Simulation summary

r2SCAN+rVV10 predicts that the (0001) surface of Ca3As2 (P-3m1) (ending in Ca over As, from the bulk band edges) has an EA of 1.49 eV. r2SCAN with HSE06 band edges predicts that H(i) in tetragonal CuAl3P2Se2 (P-4m2, No. 115) has a (+/-) level relative to the valence band maximum of 0.79 eV and a (+/-) level's depth below the conduction band minimum of 1.11 eV. r²SCAN predicts that K migration by the interstitial mechanism in AlAs (F-43m) (zinc-blende, charge +1) has a migration barrier for 3D diffusion of 1.23 eV. r2SCAN+rVV10 gives the (001) surface of chalcopyrite CdGeAs2 (I-42d) (ending in half a plane of As over CdGe) a Δz of surface As (positive away from the slab center) of 0.15 Å. r2SCAN with HSE06 band edges gives Mg(Ga) in rhombohedral CdGaPS (R3m, No. 160) (under the most favorable growth conditions for the defect) a formation energy (EF = Eg/2) of 0.97 eV. r²SCAN predicts that the (010) facet of orthorhombic CaLa3O4Se3 (Amm2, No. 38) (outermost layer CaLa3O4Se3, subsurface CaLa3O4Se3) has a direction-averaged surface stress (tensile positive) of -0.7 N/m. r2SCAN with HSE06 band edges predicts that v(Al) in orthorhombic BaAl4S7 (Pmn21, No. 31) (Wyckoff site 4b, x = 0.25, y = 0.18, z = 0.42) has a (-/3-) level relative to the valence band maximum of 2.12 eV and a (-/3-) level's depth below the conduction band minimum of 2.04 eV. r2SCAN+rVV10 gives Ta5S8 (C2/m) a strain ε of the layer when freed from the bulk of 0.0 %, an interlayer d-spacing of the bulk of 12.46 Å and a nearest atom-pair distance across the interlayer gap of 3.49 Å.